At the rev-vdW-DF2 level, Ru(0001) with adsorbed RuF3 (remark: this method missed its lab check on binding energies; some starts fell apart, so it may be short-lived) shows a G_ads (harmonic), 10 Pa, 200 °C of -3.04 eV, a G_ads (harmonic), 10 Pa, 300 °C of -2.74 eV and a G_ads (harmonic), 10 Pa, 400 °C of -2.44 eV.
According to rev-vdW-DF2, Ir(211) with adsorbed H2O (remark: this method missed its lab check on binding energies) has a G_ads (harmonic), 10 Pa, 200 °C of 0.33 eV, a G_ads (harmonic), 10 Pa, 300 °C of 0.54 eV and a G_ads (harmonic), 10 Pa, 400 °C of 0.74 eV.
According to r2SCAN+rVV10//rev-vdW-DF2, surface-bound C6H6 on silicon-terminated Mo3Si(110) (remark: the same calculation in rev-vdW-DF2 missed its lab check on binding energies) has a G_ads (harmonic), 10 Pa, 200 °C of 0.53 eV, a G_ads (harmonic), 10 Pa, 300 °C of 0.75 eV and a G_ads (harmonic), 10 Pa, 400 °C of 0.96 eV.
At the optB88-vdW//rev-vdW-DF2 level, CH4 on the mixed cobalt/silicon-terminated CoSi2 (110) surface (remark: the same calculation in rev-vdW-DF2 missed its lab check on binding energies) shows a G_ads (harmonic), 10 Pa, 200 °C of 0.61 eV, a G_ads (harmonic), 10 Pa, 300 °C of 0.76 eV and a G_ads (harmonic), 10 Pa, 400 °C of 0.91 eV.
According to optB88-vdW//rev-vdW-DF2, adsorbed acacH on Mo(110) (Hacac: acetylacetone (enol)) (remark: the same calculation in rev-vdW-DF2 missed its lab check on binding energies) has a G_ads (harmonic), 10 Pa, 200 °C of -0.98 eV, a G_ads (harmonic), 10 Pa, 300 °C of -0.65 eV and a G_ads (harmonic), 10 Pa, 400 °C of -0.34 eV.
At the rev-vdW-DF2 level, C6H6 on the γ-TiAl(110) surface terminated by Al (remark: this method missed its lab check on binding energies) shows a G_ads (harmonic), 10 Pa, 200 °C of 0.61 eV, a G_ads (harmonic), 10 Pa, 300 °C of 0.83 eV and a G_ads (harmonic), 10 Pa, 400 °C of 1.04 eV.
At the r2SCAN+rVV10//rev-vdW-DF2 level, Si3H8 adsorbed on Mo/Si-terminated tetragonal MoSi2(110) (remark: the same calculation in rev-vdW-DF2 missed its lab check on binding energies; an adsorbate has partly split) shows a G_ads (harmonic), 10 Pa, 200 °C of -2.00 eV, a G_ads (harmonic), 10 Pa, 300 °C of -1.69 eV and a G_ads (harmonic), 10 Pa, 400 °C of -1.38 eV.
According to optB88-vdW//rev-vdW-DF2, surface-bound SiBr2 on silicon-terminated NbSi2(10-12) (remark: the same calculation in rev-vdW-DF2 missed its lab check on binding energies) has a G_ads (harmonic), 10 Pa, 200 °C of -0.70 eV, a G_ads (harmonic), 10 Pa, 300 °C of -0.44 eV and a G_ads (harmonic), 10 Pa, 400 °C of -0.18 eV.
At the r2SCAN+rVV10//rev-vdW-DF2 level, SiF2 adsorbed on Si-terminated MnP-type RhSi(011) (axes b < a < c) (remark: the same calculation in rev-vdW-DF2 missed its lab check on binding energies) shows a G_ads (harmonic), 10 Pa, 200 °C of -1.63 eV, a G_ads (harmonic), 10 Pa, 300 °C of -1.37 eV and a G_ads (harmonic), 10 Pa, 400 °C of -1.12 eV.
According to optB88-vdW//rev-vdW-DF2, H2O/ε-TaN(10-11) (N-terminated surface) (remark: the same calculation in rev-vdW-DF2 missed its lab check on binding energies) has a G_ads (harmonic), 10 Pa, 200 °C of -0.16 eV, a G_ads (harmonic), 10 Pa, 300 °C of 0.07 eV and a G_ads (harmonic), 10 Pa, 400 °C of 0.29 eV.
According to optB88-vdW//rev-vdW-DF2, HN(CH3)2 adsorbed on Al/Rh-terminated RhAl(110) (remark: the same calculation in rev-vdW-DF2 missed its lab check on binding energies) has a G_ads (harmonic), 10 Pa, 200 °C of 0.11 eV, a G_ads (harmonic), 10 Pa, 300 °C of 0.36 eV and a G_ads (harmonic), 10 Pa, 400 °C of 0.61 eV.
At the r2SCAN+rVV10//rev-vdW-DF2 level, surface-bound SiH3F on silicon-terminated NiSi2(111) (remark: the same calculation in rev-vdW-DF2 missed its lab check on binding energies) shows a G_ads (harmonic), 10 Pa, 200 °C of 0.80 eV, a G_ads (harmonic), 10 Pa, 300 °C of 1.01 eV and a G_ads (harmonic), 10 Pa, 400 °C of 1.21 eV.
According to rev-vdW-DF2, SiCl3CH3* on the Ni-terminated δ-Ni2Si(100) surface (axes b < a < c) (remark: this method missed its lab check on binding energies) has a G_ads (harmonic), 10 Pa, 200 °C of 0.22 eV, a G_ads (harmonic), 10 Pa, 300 °C of 0.47 eV and a G_ads (harmonic), 10 Pa, 400 °C of 0.72 eV.
According to rev-vdW-DF2, surface-bound HCHO on silicon-terminated Mo5Si3(110) (remark: this method missed its lab check on binding energies) has a G_ads (harmonic), 10 Pa, 200 °C of -0.54 eV, a G_ads (harmonic), 10 Pa, 300 °C of -0.27 eV and a G_ads (harmonic), 10 Pa, 400 °C of 0.01 eV.
According to optB88-vdW//rev-vdW-DF2, SiF2/IrSi(011), Si-terminated, axes b < a < c (remark: the same calculation in rev-vdW-DF2 missed its lab check on binding energies) has a G_ads (harmonic), 10 Pa, 200 °C of -1.42 eV, a G_ads (harmonic), 10 Pa, 300 °C of -1.16 eV and a G_ads (harmonic), 10 Pa, 400 °C of -0.90 eV.
At the r2SCAN+rVV10//rev-vdW-DF2 level, SiF2 adsorbed on Si/Ti-terminated Ti5Si3(0001) (remark: the same calculation in rev-vdW-DF2 missed its lab check on binding energies; run without spin, with rev-vdW-DF2's change with spin added; the program warned about an electronic state) shows a G_ads (harmonic), 10 Pa, 200 °C of -1.71 eV, a G_ads (harmonic), 10 Pa, 300 °C of -1.44 eV and a G_ads (harmonic), 10 Pa, 400 °C of -1.18 eV.